First-principles data

At the MACE-MPA-0 (machine-learned potential) level, MgCd3S4 (P3m1) shows a bulk modulus of 51 GPa.